r2SCAN+rVV10//rev-vdW-DF2 predicts that the reaction CHC(O)O* + O* → CC(O)O* + OH* on Mo(110) (remark: the same calculation in rev-vdW-DF2 missed its lab check) has an activation barrier from the separately adsorbed reactants of 1.41 eV.

r2SCAN+rVV10//rev-vdW-DF2 gives the reaction Ru(C2H5)Cp(CO)2* + O* → Ru(C2H4)Cp(CO)2* + OH* on Ru(0001) (remark: the same calculation in rev-vdW-DF2 missed its lab check) an activation barrier from the separately adsorbed reactants of 1.72 eV.

optB88-vdW//rev-vdW-DF2 predicts that the reaction Ir(acac)* + O* → Ir(CH3C(O)CC(CH3)O)* + OH* on Ir(211) (acac: acetylacetonate) (remark: the same calculation in rev-vdW-DF2 missed its lab check) has an activation barrier from the separately adsorbed reactants of 1.66 eV.

RPBE//rev-vdW-DF2 gives the reaction RhCp(CO)2* + O* → Rh(CO)2* + cyclo[CH(O)CHCHCHCH]* on Rh(111) (remark: only an estimate, as no saddle converged) an activation barrier from the separately adsorbed reactants of 2.50 eV.